Relaxed structures from a DFT study of Hf on W's site at the ⟨100⟩ edge dislocation in W (Im-3m)

They can include metastable forms and reference structures, such as a clean host or a free molecule. Learned potentials proposed many of the starting structures, and made any amorphous part.

The defect in the dipole's cell (HfW587), relaxed in PBEsol with the first 382 atoms held:
588
Lattice="33.445 0 0 0.0809 31.2054 2.2307 0 0 8.9226" pbc="T T T"
W 2.45 0.112 2.232
W 15.821 0.064 2.232
W 5.795 0.27 2.232
W 12.425 0.322 2.232
W 9.115 0.389 2.233
W 24.232 1.835 2.231
W 20.968 1.888 2.232
W 27.504 1.912 2.231
W 30.802 2.045 2.232
W 17.658 2.068 2.232
W 0.664 2.185 2.232
W 3.999 2.333 2.232
W 14.274 2.309 2.232
W 7.396 2.539 2.232
W 10.779 2.627 2.232
W 22.636 4.068 2.231
W 25.859 4.076 2.231
W 19.402 4.161 2.232
W 29.096 4.163 2.231
W 16.137 4.323 2.232
W 32.348 4.284 2.231
W 2.171 4.414 2.232
W 12.809 4.541 2.233
W 5.481 4.56 2.232
W 8.957 4.834 2.232
W 21.084 6.326 2.231
W 24.266 6.288 2.231
W 27.449 6.329 2.231
W 17.896 6.437 2.232
W 30.641 6.422 2.231
W 0.392 6.541 2.232
W 14.69 6.59 2.232
W 3.595 6.667 2.232
W 11.393 6.681 2.233
W 6.807 6.814 2.232
W 22.718 8.534 2.231
W 25.854 8.534 2.232
W 19.59 8.608 2.232
W 28.993 8.598 2.231
W 16.487 8.743 2.232
W 32.126 8.707 2.232
W 1.792 8.837 2.232
W 13.454 8.913 2.232
W 4.85 8.987 2.232
W 7.802 9.185 2.233
W 10.563 9.183 2.232
W 21.205 10.814 2.231
W 24.3 10.77 2.231
W 27.401 10.803 2.231
W 18.135 10.932 2.232
W 30.495 10.9 2.231
W 0.12 11.032 2.232
W 15.109 11.109 2.232
W 3.159 11.185 2.232
W 12.132 11.34 2.232
W 6.156 11.366 2.233
W 9.147 11.52 2.232
W 31.969 13.237 2.232
W 16.683 13.304 2.232
W 1.557 13.392 2.232
W 13.679 13.516 2.232
W 4.576 13.559 2.232
W 7.603 13.698 2.233
W 10.657 13.694 2.232
W 33.437 15.603 2.232
W 15.21 15.702 2.232
W 3.022 15.76 2.233
W 6.063 15.893 2.233
W 9.124 15.944 2.233
W 12.184 15.875 2.233
W 1.46 17.969 2.232
W 4.512 18.101 2.233
W 13.72 18.072 2.232
W 7.584 18.179 2.233
W 10.661 18.172 2.233
W 2.935 20.306 2.233
W 6.028 20.403 2.233
W 9.13 20.437 2.233
W 12.224 20.392 2.233
W 4.436 22.608 2.233
W 7.576 22.673 2.232
W 10.712 22.672 2.233
W 2.789 24.784 2.233
W 5.981 24.877 2.233
W 9.164 24.918 2.233
W 12.345 24.88 2.233
W 1.082 26.922 2.233
W 4.334 27.044 2.233
W 14.027 27.045 2.232
W 7.571 27.131 2.233
W 10.794 27.138 2.233
W 32.765 29.021 2.232
W 15.771 29.138 2.232
W 2.628 29.161 2.232
W 5.926 29.295 2.233
W 12.462 29.318 2.232
W 9.198 29.371 2.233
W 17.608 31.142 2.232
W 30.98 31.095 2.232
W 0.782 0.036 4.463
W 4.119 0.189 4.463
W 14.101 0.205 4.463
W 7.46 0.346 4.463
W 10.766 0.388 4.463
W 22.601 1.844 4.462
W 25.863 1.861 4.462
W 19.317 1.969 4.462
W 29.15 1.976 4.462
W 32.454 2.115 4.462
W 15.971 2.182 4.463
W 2.324 2.257 4.463
W 5.684 2.424 4.463
W 12.457 2.529 4.462
W 9.075 2.605 4.463
W 21.022 4.102 4.462
W 24.245 4.059 4.462
W 27.475 4.113 4.462
W 17.77 4.238 4.462
W 30.719 4.221 4.462
W 0.532 4.348 4.462
W 14.488 4.428 4.463
W 3.808 4.481 4.462
W 7.179 4.674 4.463
W 10.594 4.912 4.462
W 22.674 6.297 4.462
W 25.855 6.3 4.462
W 19.489 6.374 4.462
W 29.042 6.37 4.462
W 16.29 6.512 4.463
W 32.237 6.48 4.462
W 1.988 6.603 4.462
W 5.187 6.731 4.463
W 13.061 6.655 4.463
W 8.479 6.904 4.462
W 24.284 8.525 4.462
W 21.151 8.563 4.462
W 27.423 8.559 4.462
W 30.56 8.65 4.462
W 18.032 8.67 4.462
W 0.24 8.77 4.463
W 14.951 8.826 4.463
W 3.329 8.908 4.463
W 11.968 9.009 4.462
W 6.335 9.067 4.464
W 9.197 9.36 4.463
W 22.75 10.782 4.462
W 25.85 10.777 4.462
W 28.95 10.845 4.462
W 19.666 10.865 4.462
W 16.614 11.014 4.463
W 32.033 10.962 4.462
W 1.644 11.107 4.463
W 13.614 11.212 4.463
W 4.661 11.273 4.463
W 7.637 11.475 4.463
W 10.658 11.481 4.463
W 0.043 13.313 4.463
W 15.179 13.408 4.463
W 3.068 13.475 4.463
W 6.085 13.639 4.463
W 12.176 13.619 4.463
W 9.13 13.722 4.463
W 1.507 15.683 4.463
W 4.54 15.831 4.463
W 13.7 15.797 4.463
W 7.59 15.933 4.464
W 10.656 15.926 4.463
W 2.984 18.04 4.463
W 12.194 18.133 4.463
W 6.046 18.15 4.464
W 9.123 18.187 4.464
W 4.48 20.361 4.463
W 7.579 20.429 4.463
W 10.68 20.424 4.464
W 2.869 22.557 4.463
W 6.007 22.647 4.463
W 12.279 22.643 4.463
W 9.146 22.681 4.463
W 4.387 24.836 4.464
W 7.574 24.906 4.463
W 10.756 24.91 4.463
W 2.711 26.986 4.463
W 5.955 27.093 4.463
W 9.185 27.148 4.463
W 12.408 27.104 4.463
W 0.975 29.091 4.463
W 4.28 29.231 4.463
W 14.113 29.237 4.463
W 7.566 29.345 4.463
W 10.829 29.363 4.463
W 32.647 31.17 4.463
W 2.45 0.112 6.693
W 15.821 0.064 6.694
W 5.795 0.27 6.694
W 12.425 0.322 6.694
W 9.115 0.389 6.694
W 24.232 1.835 6.693
W 20.968 1.888 6.693
W 27.504 1.912 6.693
W 30.802 2.045 6.693
W 17.658 2.068 6.693
W 0.664 2.185 6.693
W 3.999 2.333 6.693
W 14.274 2.309 6.694
W 7.396 2.539 6.694
W 10.779 2.627 6.694
W 22.636 4.068 6.693
W 25.859 4.076 6.693
W 19.402 4.161 6.693
W 29.096 4.163 6.693
W 16.137 4.323 6.693
W 32.348 4.284 6.693
W 2.171 4.414 6.693
W 12.809 4.541 6.694
W 5.481 4.56 6.694
W 8.957 4.834 6.694
W 21.084 6.326 6.693
W 24.266 6.288 6.693
W 27.449 6.329 6.693
W 17.896 6.437 6.693
W 30.641 6.422 6.693
W 0.392 6.541 6.693
W 14.69 6.59 6.693
W 3.595 6.667 6.693
W 11.393 6.681 6.694
W 6.807 6.814 6.693
W 22.718 8.534 6.693
W 25.854 8.534 6.693
W 19.59 8.608 6.693
W 28.993 8.598 6.693
W 16.487 8.743 6.693
W 32.126 8.707 6.693
W 1.792 8.837 6.693
W 13.454 8.913 6.693
W 4.85 8.987 6.694
W 7.802 9.185 6.694
W 10.563 9.183 6.694
W 21.205 10.814 6.693
W 24.3 10.77 6.692
W 27.401 10.803 6.693
W 18.135 10.932 6.693
W 30.495 10.9 6.693
W 0.12 11.032 6.693
W 15.109 11.109 6.693
W 3.159 11.185 6.693
W 12.132 11.34 6.693
W 6.156 11.366 6.694
W 9.147 11.52 6.694
W 31.969 13.237 6.693
W 16.683 13.304 6.693
W 1.557 13.392 6.693
W 13.679 13.516 6.694
W 4.576 13.559 6.694
W 7.603 13.698 6.694
W 10.657 13.694 6.694
W 33.437 15.603 6.694
W 15.21 15.702 6.693
W 3.022 15.76 6.694
W 6.063 15.893 6.694
W 9.124 15.944 6.694
W 12.184 15.875 6.694
W 1.46 17.969 6.694
W 4.512 18.101 6.694
W 13.72 18.072 6.694
W 7.584 18.179 6.694
W 10.661 18.172 6.694
W 2.935 20.306 6.694
W 6.028 20.403 6.694
W 9.13 20.437 6.694
W 12.224 20.392 6.694
W 4.436 22.608 6.694
W 7.576 22.673 6.694
W 10.712 22.672 6.694
W 2.789 24.784 6.694
W 5.981 24.877 6.694
W 9.164 24.918 6.694
W 12.345 24.88 6.694
W 1.082 26.922 6.694
W 4.334 27.044 6.694
W 14.027 27.045 6.694
W 7.571 27.131 6.694
W 10.794 27.138 6.694
W 32.765 29.021 6.693
W 15.771 29.138 6.694
W 2.628 29.161 6.694
W 5.926 29.295 6.694
W 12.462 29.318 6.694
W 9.198 29.371 6.694
W 17.608 31.142 6.693
W 30.98 31.095 6.693
W 0.782 0.036 8.924
W 4.119 0.189 8.924
W 14.101 0.205 8.925
W 7.46 0.346 8.925
W 10.766 0.388 8.925
W 22.601 1.844 8.924
W 25.863 1.861 8.924
W 19.317 1.969 8.924
W 29.15 1.976 8.924
W 32.454 2.115 8.924
W 15.971 2.182 8.924
W 2.324 2.257 8.924
W 5.684 2.424 8.925
W 12.457 2.529 8.924
W 9.075 2.605 8.925
W 21.022 4.102 8.924
W 24.245 4.059 8.924
W 27.475 4.113 8.924
W 17.77 4.238 8.924
W 30.719 4.221 8.924
W 0.532 4.348 8.924
W 14.488 4.428 8.925
W 3.808 4.481 8.924
W 7.179 4.674 8.924
W 10.594 4.912 8.924
W 22.674 6.297 8.924
W 25.855 6.3 8.924
W 19.489 6.374 8.924
W 29.042 6.37 8.923
W 16.29 6.512 8.924
W 32.237 6.48 8.924
W 1.988 6.603 8.924
W 5.187 6.731 8.925
W 13.061 6.655 8.925
W 8.479 6.904 8.924
W 24.284 8.525 8.924
W 21.151 8.563 8.924
W 27.423 8.559 8.924
W 30.56 8.65 8.924
W 18.032 8.67 8.924
W 0.24 8.77 8.924
W 14.951 8.826 8.924
W 3.329 8.908 8.924
W 11.968 9.009 8.924
W 6.335 9.067 8.925
W 9.196 9.36 8.925
W 22.75 10.782 8.924
W 25.85 10.777 8.924
W 28.95 10.845 8.924
W 19.666 10.865 8.924
W 16.614 11.014 8.925
W 32.033 10.962 8.924
W 1.644 11.107 8.925
W 13.614 11.212 8.924
W 4.661 11.273 8.925
W 7.637 11.475 8.925
W 10.658 11.481 8.925
W 0.043 13.313 8.925
W 15.179 13.408 8.924
W 3.068 13.475 8.924
W 6.085 13.639 8.925
W 12.176 13.619 8.925
W 9.13 13.722 8.925
W 1.507 15.683 8.924
W 4.54 15.831 8.924
W 13.7 15.797 8.924
W 7.59 15.933 8.924
W 10.656 15.926 8.924
W 2.984 18.04 8.924
W 12.194 18.133 8.924
W 6.046 18.15 8.924
W 9.123 18.187 8.924
W 4.48 20.361 8.924
W 7.579 20.429 8.924
W 10.68 20.424 8.924
W 2.869 22.557 8.924
W 6.007 22.647 8.924
W 12.279 22.643 8.924
W 9.146 22.681 8.924
W 4.387 24.836 8.924
W 7.574 24.906 8.924
W 10.756 24.91 8.924
W 2.711 26.986 8.924
W 5.955 27.093 8.924
W 9.185 27.148 8.924
W 12.408 27.104 8.924
W 0.975 29.091 8.924
W 4.28 29.231 8.924
W 14.113 29.237 8.924
W 7.566 29.345 8.924
W 10.829 29.363 8.924
W 32.647 31.17 8.924
W 22.772 13.032 2.231
W 25.848 13.029 2.23
W 19.712 13.128 2.232
W 28.918 13.108 2.231
W 21.249 15.324 2.23
W 24.31 15.262 2.231
W 27.368 15.322 2.229
W 18.219 15.492 2.232
W 30.406 15.451 2.232
W 22.778 17.504 2.231
W 25.825 17.519 2.233
W 19.746 17.668 2.23
W 28.849 17.657 2.229
W 31.87 17.816 2.232
W 16.742 17.892 2.231
W 24.288 19.706 2.22
W 21.278 19.812 2.234
W 27.269 19.859 2.232
W 30.267 20.026 2.23
W 18.306 20.078 2.231
W 33.308 20.175 2.232
W 15.287 20.271 2.232
W 28.58 22.232 2.227
W 19.945 22.264 2.231
W 31.637 22.369 2.231
W 1.304 22.498 2.232
W 16.928 22.457 2.232
W 13.835 22.599 2.232
W 22.013 24.377 2.219
W 26.603 24.45 2.229
W 29.843 24.541 2.232
W 18.736 24.605 2.232
W 33.04 24.663 2.233
W 15.535 24.771 2.232
W 24.131 26.28 2.211
W 20.687 26.624 2.236
W 28.005 26.655 2.242
W 31.272 26.792 2.233
W 17.311 26.879 2.232
W 22.598 28.634 2.233
W 25.986 28.619 2.228
W 19.179 28.889 2.233
W 29.451 28.883 2.238
W 24.311 30.807 2.231
W 20.992 30.911 2.232
W 27.621 30.927 2.235
W 22.818 21.921 2.275
W 25.632 22.058 2.275
W 24.31 13.018 4.462
W 21.238 13.071 4.462
W 27.385 13.061 4.462
W 18.192 13.206 4.462
W 30.445 13.169 4.462
W 22.778 15.276 4.462
W 25.842 15.275 4.462
W 19.73 15.396 4.462
W 28.889 15.381 4.462
W 31.922 15.525 4.463
W 16.713 15.597 4.462
W 24.303 17.488 4.462
W 21.253 17.566 4.462
W 27.342 17.578 4.462
W 30.359 17.737 4.462
W 18.244 17.78 4.462
W 33.386 17.894 4.462
W 15.234 17.991 4.462
W 22.778 19.696 4.461
W 25.784 19.747 4.461
W 28.763 19.942 4.462
W 19.801 19.959 4.462
W 31.782 20.102 4.462
W 1.395 20.243 4.463
W 16.805 20.183 4.462
W 13.76 20.341 4.463
W 24.216 21.904 4.461
W 21.43 22.13 4.462
W 27.087 22.154 4.461
W 30.092 22.303 4.462
W 18.461 22.362 4.462
W 33.187 22.436 4.463
W 15.391 22.537 4.463
W 24.919 24.416 4.464
W 20.357 24.493 4.462
W 28.236 24.483 4.463
W 31.445 24.602 4.463
W 1.194 24.725 4.463
W 17.143 24.694 4.462
W 13.94 24.835 4.463
W 22.5 26.413 4.463
W 26.289 26.567 4.463
W 29.644 26.729 4.462
W 18.99 26.766 4.463
W 32.904 26.857 4.463
W 15.668 26.969 4.463
W 24.308 28.563 4.462
W 20.917 28.737 4.462
W 27.759 28.787 4.462
W 17.472 29.019 4.463
W 31.115 28.953 4.462
W 22.658 30.836 4.462
W 25.958 30.841 4.462
W 19.312 31.015 4.462
W 29.306 31.02 4.462
W 22.817 21.919 6.648
W 25.632 22.058 6.646
W 22.772 13.032 6.693
W 25.848 13.029 6.693
W 19.711 13.128 6.693
W 28.918 13.108 6.692
W 21.249 15.324 6.694
W 24.31 15.262 6.692
W 27.368 15.322 6.694
W 18.219 15.492 6.693
W 30.406 15.451 6.692
W 22.778 17.504 6.692
W 25.825 17.519 6.69
W 19.746 17.667 6.694
W 28.849 17.657 6.694
W 31.87 17.816 6.693
W 16.742 17.892 6.693
W 24.289 19.706 6.703
W 21.278 19.812 6.69
W 27.269 19.859 6.691
W 30.267 20.026 6.694
W 18.306 20.078 6.693
W 33.308 20.175 6.693
W 15.287 20.271 6.693
W 28.58 22.232 6.697
W 19.945 22.264 6.693
W 31.637 22.369 6.694
W 1.304 22.498 6.693
W 16.928 22.457 6.693
W 13.835 22.599 6.694
W 22.014 24.376 6.704
W 26.602 24.45 6.698
W 29.843 24.541 6.694
W 18.736 24.605 6.693
W 33.04 24.663 6.693
W 15.535 24.771 6.693
W 24.131 26.279 6.714
W 20.687 26.623 6.689
W 28.005 26.655 6.683
W 31.272 26.792 6.693
W 17.311 26.879 6.693
W 22.599 28.634 6.693
W 25.986 28.619 6.695
W 19.179 28.889 6.692
W 29.451 28.883 6.687
W 24.311 30.807 6.693
W 20.992 30.911 6.692
W 27.621 30.927 6.69
W 24.31 13.02 8.923
W 21.238 13.071 8.923
W 27.385 13.06 8.923
W 18.192 13.207 8.924
W 30.445 13.17 8.924
W 22.778 15.279 8.923
W 25.842 15.28 8.923
W 19.731 15.398 8.923
W 28.889 15.382 8.923
W 31.923 15.526 8.924
W 16.712 15.596 8.924
W 24.302 17.49 8.923
W 21.258 17.578 8.923
W 27.335 17.589 8.923
W 30.357 17.737 8.923
W 18.245 17.779 8.923
W 33.385 17.895 8.924
W 15.234 17.991 8.924
W 22.781 19.729 8.923
W 25.779 19.769 8.923
W 28.766 19.945 8.923
W 19.793 19.955 8.923
W 31.783 20.102 8.923
W 1.396 20.244 8.924
W 16.803 20.183 8.923
W 13.759 20.34 8.924
W 21.411 22.102 8.924
Hf 24.181 22.113 8.921
W 27.075 22.158 8.922
W 30.091 22.303 8.924
W 18.454 22.36 8.924
W 33.186 22.435 8.924
W 15.389 22.536 8.924
W 20.352 24.489 8.923
W 28.251 24.487 8.924
W 31.445 24.601 8.924
W 1.195 24.725 8.924
W 17.142 24.692 8.924
W 24.926 24.684 8.93
W 13.94 24.835 8.924
W 22.426 26.437 8.924
W 26.398 26.631 8.925
W 29.652 26.735 8.924
W 18.988 26.765 8.924
W 32.906 26.857 8.924
W 15.667 26.969 8.924
W 24.305 28.563 8.924
W 20.901 28.745 8.924
W 27.815 28.825 8.923
W 17.472 29.019 8.924
W 31.119 28.955 8.923
W 22.657 30.835 8.924
W 25.959 30.842 8.923
W 19.31 31.018 8.924
W 29.317 31.028 8.924
